Relaxed structures from a DFT study of interstitial O near the interface of amorphous HfO2 on amorphous InGaZnO4

They can include metastable forms and reference structures, such as a clean host or a free molecule. Learned potentials proposed many of the starting structures, and made any amorphous part.

A periodic cell (Ga20Hf40In20O161Zn20, charge +1, net moment 1 μB), relaxed in r2SCAN:
261
Lattice="11 0 0 0 11 0 0 0 26.3517" pbc="T T T"
O 7.862 1.018 0.122
O 6.073 8.406 0.144
In 1.733 9.316 0.235
O 5.197 0.101 0.477
O 4.394 5.722 0.468
Ga 0.884 4.365 0.719
O 3.442 8.274 0.699
In 9.535 2.213 0.889
O 10.38 5.619 0.915
Zn 5.207 2.059 0.981
O 0.204 7.983 1.131
Zn 6.943 7.438 1.608
O 7.6 9.831 1.591
O 7.18 5.401 1.719
In 4.839 9.569 1.817
In 1.88 1.064 1.9
In 9.717 9.594 1.853
O 0.772 10.305 1.864
Zn 7.243 0.643 2.026
O 0.746 2.86 1.984
O 1.84 5.38 2.008
O 3.66 2.169 2.193
In 3.645 6.601 2.24
O 6.656 2.434 2.308
Ga 8.999 5.529 2.252
O 8.757 7.49 2.267
Ga 0.653 6.792 2.479
O 9.237 0.862 2.637
O 9.231 3.678 2.655
O 5.363 7.767 2.809
Zn 2.949 3.786 2.902
O 3.237 10.467 2.855
Zn 6.222 4.199 2.982
O 1.988 7.843 3.14
O 5.897 10.94 3.357
O 4.514 4.862 3.479
O 10.438 5.968 3.642
Ga 1.65 9.636 3.58
Zn 4.235 0.967 3.713
In 0.108 3.872 3.794
Zn 8.217 2.458 3.899
O 10.301 9.31 3.916
O 1.234 0.633 4.097
O 7.659 6.019 4.528
In 9.114 7.631 4.526
In 10.206 0.376 4.603
O 1.99 4.005 4.59
In 5.78 7.22 4.791
Ga 6.856 10.416 4.825
O 3.666 6.811 4.937
O 6.769 3.308 4.973
O 7.29 8.688 4.97
O 8.18 0.707 5.227
O 10.178 2.652 5.183
O 3.743 1.765 5.384
O 2.077 9.446 5.435
In 3.65 4.8 5.564
Ga 7.269 4.831 5.886
In 2.031 0.634 6.097
Zn 5.435 2.176 6.061
Ga 2.992 8.005 6.116
O 5.959 0.102 6.294
O 5.641 5.607 6.321
O 9.914 7.533 6.475
O 10.971 10.748 6.497
O 4.766 8.457 6.69
Zn 0.391 8.804 6.788
Ga 10.629 3.064 6.938
Ga 7.746 0.978 7.093
O 0.081 4.777 7.404
O 8.351 4.885 7.374
O 1.824 7.433 7.395
Ga 4.885 10.134 7.449
O 1.001 1.935 7.595
O 3.281 4.489 7.582
Ga 9.766 6.104 7.579
O 6.478 2.261 7.675
Zn 5.552 6.957 7.742
O 3.151 10.717 7.699
O 9.198 2.165 7.763
O 8.468 10.582 8.047
Zn 1.744 5.61 8.1
In 10.403 0.394 8.446
O 7.205 7.251 8.68
O 0.598 9.534 8.829
In 7.798 3.467 8.921
O 5.766 10.406 9.011
Zn 2.02 2.271 9.161
In 7.567 9.177 9.246
Ga 2.386 9.984 9.249
Ga 4.2 4.516 9.268
O 4.512 6.425 9.262
O 10.271 6.672 9.318
Zn 5.498 1.37 9.431
O 3.938 2.652 9.537
O 6.1 4.457 10.005
O 3.652 8.891 9.994
O 2.4 5.38 10.102
Ga 10.902 8.331 10.068
O 2.144 0.454 10.273
O 7.175 1.94 10.261
O 10.086 0.92 10.414
Ga 3.157 7.125 10.543
O 9.052 3.954 10.55
In 6.336 6.576 10.557
O 9.275 9.026 10.595
Ga 9.648 5.679 10.764
O 1.341 2.739 10.944
O 1.4 7.895 11.062
O 6.496 8.759 11.076
Ga 4.923 9.813 11.112
O 5.061 0.641 11.295
In 8.297 0.618 11.355
Zn 0.644 0.571 11.555
In 3.389 1.813 11.56
Ga 1.714 4.392 11.632
O 8.194 6.409 11.604
Zn 6.735 3.298 11.699
O 0.01 5.195 11.896
O 4.548 6.724 11.875
O 3.508 3.894 12.118
In 9.862 3.196 12.407
In 8.583 8.414 12.543
O 0.276 9.921 12.563
O 4.245 9.385 12.791
O 7.921 2.138 12.875
Ga 4.465 5.204 12.882
Ga 1.06 8.3 12.955
O 8.083 10.472 13.028
O 6.19 4.502 13.132
O 10.759 1.522 13.186
O 2.633 0.968 13.299
O 2.023 6.666 13.419
O 10.394 7.454 13.35
Zn 5.525 8.222 13.507
O 1.191 3.884 13.576
Zn 7.779 5.746 13.69
O 7.221 7.575 13.827
O 9.405 4.555 13.965
Zn 10.256 10.673 13.954
Hf 0.228 5.691 14.104
Zn 3.283 10.29 14.151
Hf 1.408 2.074 14.419
Hf 7.431 0.939 14.622
O 4.258 5.482 14.713
O 1.855 8.83 14.731
O 5.662 2.235 15.056
Hf 2.986 7.106 15.249
O 4.71 8.182 15.332
Hf 5.687 4.212 15.386
O 8.973 10.853 15.399
O 0.67 0.289 15.52
O 7.376 5.149 15.65
O 8.438 2.323 15.717
O 6.089 10.812 15.72
O 2.87 2.531 15.811
O 1.626 5.655 15.796
O 0.098 2.773 15.923
O 10.182 5.983 15.892
O 3.36 10.692 16.055
Hf 9.202 4.224 16.183
Hf 4.546 1.222 16.504
Hf 10.013 1.127 16.584
Hf 1.335 9.719 16.712
Hf 5.835 9.016 16.791
O 7.545 8.091 16.913
O 2.369 7.798 17.135
O 10.776 8.275 17.096
O 5.411 4.251 17.325
Hf 1.768 3.217 17.416
Hf 0.548 6.437 17.392
O 0.011 4.34 17.678
O 5.135 7.364 17.901
O 10.464 10.59 17.858
O 5.846 1.427 18.034
O 8.375 4.637 17.951
Hf 9.039 8.781 18.147
Hf 6.759 6.08 18.157
O 9.373 2.035 18.29
O 3.482 2.287 18.262
O 2.292 10.21 18.345
O 1.048 1.833 18.542
O 2.123 5.191 18.495
O 5.104 9.852 18.558
O 7.966 10.437 18.575
Hf 3.524 8.37 19.032
Hf 5.241 3.182 19.138
O 8.104 7.195 19.194
Hf 9.874 3.844 19.316
O 3.19 5.883 19.266
O 10.589 6.136 19.305
Hf 9.649 0.476 19.642
Hf 2.584 0.778 19.676
O 5.925 5.219 19.708
O 1.581 7.87 19.725
Hf 6.3 0.208 19.756
O 9.944 8.89 20.024
O 6.861 2.472 20.155
O 4.562 1.229 20.367
Hf 1.393 5.879 20.429
O 0.487 0.191 20.616
O 8.671 4.811 20.57
O 2.976 9.913 20.641
O 0.528 4.033 20.663
O 4.298 7.621 20.73
O 9.709 2.256 20.76
O 4.235 3.761 20.817
O 8.117 0.178 20.945
Hf 9.25 6.758 20.902
Hf 0.767 9.17 21.087
O 2.284 1.969 21.362
O 5.984 9.93 21.479
Hf 4.622 5.671 21.559
Hf 7.502 3.575 21.699
O 0.156 7.03 21.785
Hf 0.405 2.269 21.852
O 7.869 7.847 21.868
O 2.534 5.948 22.071
Hf 4.12 2.303 22.323
O 6.476 5.224 22.282
Hf 4.172 9.21 22.27
Hf 7.888 9.791 22.405
O 2.063 8.707 22.647
O 10.052 9.569 22.61
O 4.023 0.216 22.858
O 6.153 2.415 22.879
O 8.939 5.693 22.893
O 8.66 2.95 23.249
O 4.13 4.281 23.215
O 5.079 7.403 23.153
O 0.592 0.834 23.461
O 0.384 3.42 23.508
Hf 1.513 6.985 23.5
Hf 7.218 6.727 23.561
O 8.499 0.152 24.056
O 7.272 8.767 24.144
O 3.239 2.117 24.299
Hf 9.672 4.435 24.34
Hf 10.39 10.447 24.397
O 6.107 0.306 24.57
Hf 7.28 2.004 24.553
O 0.067 6.042 24.634
O 3.938 9.271 24.561
O 2.936 6.348 24.756
Hf 4.102 0.245 24.878
O 5.876 5.814 24.901
O 0.574 8.653 24.915
Hf 1.191 2.093 24.999
Hf 4.008 4.36 25.177
O 8.448 6.323 25.311
Hf 4.571 7.413 25.334
O 5.572 3.055 25.71
O 8.255 3.553 25.654
Hf 7.243 10.027 25.779
O 10.775 0.85 25.943
O 10.755 3.389 25.919
Hf 10.112 7.278 25.899
O 2.273 3.697 26.025
O 9.275 9.283 25.967
O 2.366 0.396 26.127
Zn 6.881 4.829 26.246

A periodic cell (Ga20Hf40In20O161Zn20), relaxed in r2SCAN:
261
Lattice="11 0 0 0 11 0 0 0 26.3517" pbc="T T T"
O 7.873 1.064 0.064
O 6.053 8.411 0.117
In 1.726 9.328 0.246
O 5.186 0.096 0.474
O 4.385 5.719 0.462
Ga 0.873 4.359 0.715
O 3.436 8.281 0.697
In 9.531 2.188 0.887
O 10.382 5.62 0.911
Zn 5.236 2.039 0.995
O 0.203 7.985 1.13
Zn 6.977 7.514 1.604
O 7.622 9.795 1.55
O 7.186 5.442 1.694
In 4.844 9.58 1.834
In 1.881 1.06 1.909
In 9.694 9.585 1.869
O 0.742 10.314 1.858
O 0.746 2.857 1.98
O 1.842 5.377 1.996
Zn 7.268 0.619 2.069
O 3.66 2.168 2.199
In 3.635 6.616 2.225
Ga 8.993 5.53 2.254
O 8.785 7.474 2.315
O 6.619 2.441 2.358
Ga 0.644 6.781 2.474
O 9.223 3.679 2.649
O 9.257 0.882 2.652
O 5.362 7.761 2.801
O 3.201 10.46 2.841
Zn 2.949 3.791 2.893
Zn 6.181 4.228 2.879
O 1.975 7.837 3.144
O 5.845 10.879 3.403
O 4.509 4.888 3.475
Ga 1.614 9.63 3.581
Zn 4.228 0.956 3.718
O 10.459 5.946 3.657
Zn 8.141 2.465 3.845
In 0.103 3.857 3.792
O 10.327 9.313 3.935
O 1.226 0.635 4.104
O 7.668 5.997 4.535
In 9.123 7.621 4.526
In 10.193 0.398 4.599
O 1.994 4 4.587
In 5.789 7.191 4.768
Ga 6.836 10.389 4.842
O 6.78 3.267 5.045
O 3.67 6.817 4.955
O 7.29 8.662 4.999
O 8.169 0.682 5.234
O 10.195 2.65 5.199
O 3.74 1.746 5.402
O 2.063 9.442 5.443
In 3.651 4.799 5.557
Ga 7.269 4.814 5.889
In 2.023 0.633 6.096
Zn 5.434 2.165 6.07
Ga 2.993 8.011 6.126
O 5.97 0.09 6.331
O 5.641 5.6 6.324
O 9.917 7.532 6.482
O 10.961 10.755 6.503
O 4.756 8.463 6.716
Zn 0.389 8.813 6.771
Ga 10.631 3.065 6.944
Ga 7.737 0.976 7.087
O 0.078 4.777 7.425
O 8.344 4.892 7.39
O 1.823 7.441 7.41
Ga 4.877 10.136 7.472
O 0.998 1.935 7.61
O 3.28 4.49 7.582
Ga 9.763 6.104 7.583
O 6.463 2.242 7.712
Zn 5.553 6.956 7.733
O 3.143 10.723 7.71
O 9.192 2.168 7.765
Zn 1.746 5.615 8.092
O 8.457 10.595 8.076
In 10.398 0.4 8.447
O 7.201 7.253 8.685
O 0.591 9.541 8.838
In 7.797 3.462 8.922
O 5.748 10.395 9.047
Zn 2.022 2.272 9.166
Ga 4.2 4.518 9.263
O 4.513 6.427 9.262
O 10.262 6.677 9.325
In 7.563 9.176 9.252
Ga 2.378 9.984 9.253
Zn 5.505 1.377 9.436
O 3.934 2.658 9.547
O 6.097 4.457 10.009
O 3.643 8.89 10
O 2.402 5.381 10.107
Ga 10.897 8.333 10.069
O 2.15 0.454 10.285
O 7.18 1.945 10.279
O 10.09 0.926 10.419
Ga 3.156 7.125 10.541
O 9.049 3.954 10.555
In 6.333 6.574 10.556
O 9.271 9.029 10.604
Ga 9.645 5.679 10.767
O 1.337 2.741 10.95
O 1.394 7.891 11.065
O 6.495 8.753 11.087
Ga 4.927 9.821 11.099
O 5.067 0.651 11.307
In 8.303 0.616 11.359
Zn 0.647 0.571 11.557
In 3.392 1.815 11.565
Ga 1.713 4.395 11.634
O 8.191 6.406 11.609
Zn 6.738 3.295 11.704
O 0.01 5.199 11.898
O 4.547 6.724 11.878
O 3.503 3.893 12.132
In 9.867 3.194 12.406
In 8.576 8.413 12.546
O 0.275 9.92 12.564
O 4.244 9.39 12.78
O 7.927 2.135 12.883
Ga 4.465 5.204 12.884
Ga 1.057 8.298 12.955
O 8.079 10.47 13.03
O 6.189 4.5 13.133
O 10.76 1.52 13.188
O 2.632 0.968 13.301
O 2.021 6.663 13.421
O 10.391 7.455 13.355
Zn 5.52 8.221 13.495
O 1.185 3.883 13.577
Zn 7.779 5.744 13.691
O 7.215 7.572 13.831
O 9.405 4.553 13.964
Zn 10.261 10.671 13.957
Hf 0.225 5.69 14.108
Zn 3.288 10.288 14.147
Hf 1.409 2.074 14.42
Hf 7.432 0.937 14.622
O 4.258 5.482 14.715
O 1.855 8.829 14.727
O 5.662 2.234 15.055
Hf 2.984 7.107 15.25
O 4.706 8.185 15.325
Hf 5.687 4.211 15.389
O 8.975 10.852 15.398
O 0.673 0.29 15.515
O 7.377 5.145 15.647
O 8.438 2.321 15.719
O 6.089 10.81 15.715
O 2.872 2.535 15.809
O 1.624 5.653 15.796
O 0.096 2.774 15.919
O 10.18 5.981 15.894
O 3.359 10.694 16.049
Hf 9.204 4.22 16.186
Hf 4.547 1.222 16.504
Hf 10.016 1.126 16.584
Hf 1.334 9.719 16.713
Hf 5.836 9.012 16.787
O 7.545 8.084 16.908
O 2.367 7.798 17.131
O 10.776 8.272 17.088
O 5.409 4.249 17.323
Hf 1.77 3.219 17.416
Hf 0.547 6.437 17.397
O 0.009 4.337 17.677
O 10.474 10.586 17.846
O 8.373 4.632 17.95
O 5.135 7.361 17.893
O 5.849 1.428 18.027
Hf 9.039 8.777 18.144
Hf 6.762 6.079 18.159
O 9.374 2.027 18.287
O 3.484 2.29 18.259
O 2.296 10.212 18.338
O 1.049 1.828 18.528
O 2.122 5.191 18.491
O 5.109 9.851 18.548
O 7.968 10.434 18.558
Hf 3.527 8.371 19.035
Hf 5.244 3.182 19.143
O 8.106 7.193 19.194
Hf 9.876 3.833 19.32
O 3.191 5.881 19.262
O 10.587 6.14 19.3
Hf 9.662 0.463 19.641
Hf 2.591 0.776 19.678
O 5.929 5.218 19.705
O 1.581 7.871 19.717
Hf 6.308 0.21 19.753
O 9.946 8.912 20.008
O 6.869 2.474 20.147
O 4.57 1.232 20.358
Hf 1.394 5.881 20.43
O 0.506 0.187 20.605
O 8.673 4.801 20.568
O 2.992 9.914 20.63
O 9.732 2.241 20.749
O 0.529 4.037 20.657
O 4.302 7.619 20.723
O 4.245 3.764 20.821
O 8.122 0.178 20.93
Hf 9.248 6.744 20.911
Hf 0.763 9.169 21.088
O 2.291 1.976 21.352
O 5.99 9.934 21.467
Hf 4.622 5.676 21.572
Hf 7.489 3.575 21.708
O 0.156 7.029 21.776
Hf 0.415 2.267 21.857
O 7.876 7.85 21.86
O 2.535 5.951 22.067
Hf 4.129 2.305 22.333
O 6.479 5.233 22.282
Hf 4.177 9.218 22.274
Hf 7.894 9.796 22.404
O 2.07 8.706 22.63
O 10.073 9.56 22.588
O 4.032 0.22 22.854
O 6.153 2.417 22.869
O 8.938 5.699 22.884
O 5.079 7.409 23.143
O 8.674 2.946 23.23
O 4.13 4.285 23.22
O 0.605 0.835 23.448
O 0.393 3.421 23.505
Hf 1.519 6.992 23.507
Hf 7.22 6.746 23.566
O 8.517 0.151 24.012
O 7.271 8.781 24.132
O 3.243 2.114 24.296
Hf 9.675 4.437 24.33
Hf 10.391 10.443 24.387
O 3.934 9.276 24.546
O 6.115 0.311 24.57
Hf 7.303 2.002 24.567
O 0.069 6.039 24.623
O 2.932 6.353 24.751
Hf 4.115 0.246 24.886
O 5.872 5.827 24.892
O 0.597 8.644 24.904
Hf 1.196 2.084 25
Hf 4.012 4.359 25.188
O 8.453 6.359 25.298
Hf 4.572 7.424 25.337
O 8.242 3.602 25.613
O 5.565 3.057 25.718
Hf 7.26 10.039 25.803
O 10.788 0.835 25.923
O 10.741 3.374 25.916
Hf 10.126 7.287 25.889
O 9.294 9.28 25.922
O 2.263 3.698 26.015
O 2.37 0.4 26.126
Zn 6.888 4.864 26.235

A periodic cell (Ga20Hf40In20O161Zn20, charge -2), relaxed in r2SCAN:
261
Lattice="11 0 0 0 11 0 0 0 26.3517" pbc="T T T"
O 7.964 0.993 0.092
O 6.114 8.397 0.114
In 1.782 9.291 0.236
O 5.213 0.11 0.537
O 4.44 5.721 0.465
Ga 0.938 4.327 0.726
O 3.492 8.254 0.711
In 9.6 2.162 0.878
O 10.464 5.599 0.94
Zn 5.273 2.042 1.023
O 0.254 7.959 1.128
Zn 7.021 7.466 1.583
O 7.679 9.749 1.566
O 7.233 5.403 1.666
In 4.887 9.557 1.843
In 9.748 9.551 1.845
In 1.924 1.032 1.909
O 0.79 10.282 1.86
O 0.798 2.84 2.007
O 1.9 5.355 2.008
Zn 7.311 0.592 2.05
O 3.692 2.15 2.228
Ga 9.038 5.501 2.235
In 3.671 6.606 2.227
O 8.82 7.434 2.328
O 6.654 2.418 2.4
Ga 0.675 6.745 2.472
O 9.296 0.864 2.647
O 9.259 3.66 2.648
O 5.412 7.736 2.795
Zn 2.98 3.767 2.923
Zn 6.208 4.226 2.87
O 3.235 10.428 2.865
O 1.996 7.812 3.154
O 5.88 10.857 3.402
O 4.537 4.888 3.485
Ga 1.63 9.61 3.577
Zn 4.261 0.923 3.728
O 10.492 5.924 3.671
In 0.128 3.841 3.798
Zn 8.153 2.464 3.851
O 10.352 9.299 3.926
O 1.234 0.645 4.091
O 7.671 5.999 4.55
In 9.14 7.61 4.511
In 10.195 0.393 4.573
O 2.014 4.008 4.606
In 5.815 7.205 4.772
Ga 6.854 10.395 4.86
O 3.699 6.851 4.956
O 7.313 8.669 5.014
O 6.784 3.281 5.054
O 8.169 0.706 5.229
O 10.189 2.657 5.199
O 3.737 1.742 5.389
O 2.058 9.458 5.44
In 3.655 4.839 5.566
Ga 7.258 4.824 5.904
In 2.005 0.664 6.085
Zn 5.414 2.2 6.06
Ga 2.998 8.039 6.125
O 5.955 0.119 6.322
O 5.635 5.623 6.337
O 9.912 7.543 6.468
O 10.949 10.769 6.472
O 4.742 8.52 6.725
Zn 0.385 8.825 6.757
Ga 10.598 3.09 6.946
Ga 7.696 1.022 7.083
O 0.045 4.803 7.424
O 8.311 4.927 7.414
O 1.806 7.454 7.378
Ga 4.843 10.197 7.481
O 0.97 1.964 7.593
O 3.251 4.532 7.578
Ga 9.732 6.135 7.588
O 6.42 2.29 7.709
Zn 5.528 7 7.729
O 3.103 10.769 7.71
O 9.147 2.207 7.754
O 8.41 10.609 8.025
Zn 1.709 5.647 8.098
In 10.353 0.409 8.395
O 7.157 7.323 8.682
O 0.552 9.567 8.801
In 7.749 3.498 8.944
O 5.701 10.491 9.054
Zn 1.954 2.34 9.175
O 4.45 6.495 9.242
Ga 4.145 4.585 9.274
O 10.197 6.723 9.317
In 7.494 9.252 9.27
Ga 2.319 10.055 9.264
Zn 5.422 1.462 9.477
O 3.863 2.743 9.582
O 6.035 4.523 10.018
O 3.59 8.968 10.002
O 2.341 5.454 10.096
Ga 10.825 8.392 10.051
O 2.072 0.533 10.275
O 10.059 0.946 10.336
O 7.116 2 10.287
In 6.252 6.649 10.55
Ga 3.088 7.198 10.536
O 8.973 4.009 10.587
O 9.202 9.075 10.582
Ga 9.537 5.746 10.763
O 1.266 2.859 10.927
O 1.334 7.971 11.016
O 6.386 8.798 11.064
Ga 4.857 9.915 11.113
O 4.927 0.75 11.31
In 8.333 0.741 11.376
Zn 0.583 0.641 11.553
In 3.266 1.926 11.627
Ga 1.604 4.511 11.648
O 8.099 6.503 11.597
Zn 6.682 3.376 11.727
O 10.913 5.328 11.889
O 4.473 6.804 11.863
O 3.359 3.999 12.204
In 9.822 3.295 12.492
In 8.512 8.509 12.548
O 0.165 9.94 12.491
O 4.181 9.514 12.801
O 7.853 2.225 12.882
Ga 4.345 5.319 12.91
Ga 0.998 8.347 12.921
O 7.785 10.512 12.896
O 10.633 1.514 13.069
O 6.073 4.585 13.154
O 2.444 1.111 13.344
O 1.949 6.712 13.318
O 10.298 7.561 13.381
Zn 5.485 8.369 13.499
O 0.917 3.926 13.59
Zn 7.609 5.825 13.687
O 9.158 4.669 13.94
O 7.16 7.653 13.851
Zn 10.276 10.72 13.958
Hf 0.091 5.795 14.109
Zn 3.174 10.441 14.132
Hf 7.214 0.936 14.525
Hf 1.223 2.159 14.592
O 1.812 8.926 14.638
O 4.14 5.54 14.738
O 5.429 2.198 14.823
Hf 2.939 7.259 15.215
O 8.803 10.815 15.232
O 4.737 8.235 15.31
Hf 5.453 4.139 15.383
O 0.507 0.335 15.495
O 10.5 2.697 15.617
O 1.471 5.932 15.652
O 5.969 10.816 15.703
O 8.021 2.25 15.81
O 10.022 5.875 15.896
O 2.515 2.665 15.984
O 7.079 5.119 15.954
O 3.184 10.832 16.041
Hf 9.054 4.106 16.12
Hf 9.737 1.049 16.52
Hf 4.508 1.281 16.521
Hf 1.362 9.793 16.747
Hf 5.917 8.986 16.772
O 7.65 8.05 16.881
O 4.703 3.618 17.082
O 2.576 8.047 17.062
O 10.859 8.219 17.096
Hf 0.437 6.267 17.38
O 0.139 4.114 17.581
O 10.542 10.599 17.758
Hf 2.136 3.41 17.905
O 5.257 7.346 17.865
O 5.886 1.403 18.005
O 8.581 4.608 17.969
Hf 7.031 6.114 17.996
Hf 9.154 8.768 18.122
O 3.434 1.763 18.233
O 2.13 5.535 18.185
O 9.404 1.928 18.294
O 8.032 10.417 18.445
O 5.144 9.858 18.487
O 2.201 10.185 18.469
O 1.083 2.086 19.045
Hf 3.646 8.408 18.976
O 6.047 4.928 19.143
Hf 5.112 3.089 19.161
O 8.33 7.146 19.176
Hf 10.03 3.67 19.29
O 10.729 5.977 19.349
O 3.2 3.997 19.627
Hf 6.438 0.251 19.689
Hf 9.86 0.366 19.653
Hf 2.625 0.734 19.791
O 1.813 7.699 19.751
O 10.137 9.058 19.913
O 6.969 2.27 20.067
Hf 1.694 5.61 20.208
O 4.632 1.237 20.425
O 8.754 4.613 20.604
O 4.4 7.398 20.595
O 3.168 9.812 20.639
O 0.674 0.112 20.725
O 9.86 2.103 20.752
O 0.53 4.061 20.808
O 8.254 0.056 20.856
Hf 9.395 6.514 20.946
Hf 0.921 9.022 21.023
O 5.185 3.707 21.173
O 6.088 9.873 21.446
O 2.454 1.991 21.511
Hf 7.315 3.501 21.596
O 0.248 7.038 21.749
Hf 0.535 2.22 21.822
Hf 4.718 5.712 21.766
O 8.068 7.796 21.826
O 2.628 5.849 21.995
O 6.674 5.383 22.215
Hf 4.299 9.207 22.27
Hf 8.02 9.726 22.344
Hf 4.27 2.246 22.4
O 2.201 8.626 22.633
O 10.157 9.52 22.594
O 4.151 0.164 22.898
O 9.128 5.736 22.932
O 6.266 2.269 22.987
O 5.122 7.365 23.119
O 8.678 3.005 23.16
O 4.166 4.25 23.286
Hf 1.592 6.897 23.406
O 0.729 0.775 23.479
O 0.462 3.33 23.531
Hf 7.395 6.736 23.576
O 8.623 0.144 23.987
O 7.362 8.755 24.105
Hf 9.777 4.346 24.281
Hf 10.503 10.393 24.35
O 3.38 2.061 24.388
Hf 7.49 1.907 24.54
O 6.213 0.25 24.646
O 0.195 5.97 24.635
O 4.028 9.232 24.572
O 3.019 6.309 24.715
Hf 4.216 0.194 24.937
O 5.988 5.834 24.885
O 0.678 8.608 24.891
Hf 1.282 2.03 25.013
Hf 4.066 4.322 25.246
O 8.55 6.321 25.33
Hf 4.638 7.38 25.332
O 8.369 3.513 25.624
O 5.649 3.11 25.814
Hf 7.363 9.975 25.806
O 10.864 0.807 25.936
O 10.836 3.345 25.927
Hf 10.238 7.232 25.857
O 9.378 9.237 25.914
O 2.344 3.645 26.069
O 2.44 0.339 26.154
Zn 6.965 4.767 26.2
